Calculated properties

With r2SCAN meta-GGA, we obtain for CoAg2Cu in P-6m2, no. 187 (remark: doubtful: it includes the strain energy of another functional's geometry) a formation energy from the elements of 0.29 eV atom⁻¹.
Calculations on ScIn3N4 in P3m1, no. 156 with GW (G₀W₀@PBE) yield a calculated energy band gap of 1.03 eV.
Calculations on a 2D slab of NbSSe (-0.75% in-plane biaxial strain) with r2SCAN meta-GGA yield a calculated energy band gap of 0.00 eV.
Calculations on ReSSe in R3m with DFT (PBE) yield a density of states at the Fermi level of 0.699 states/eV per atom and a mean carrier speed at the Fermi energy of 3.738 10⁵ m/s.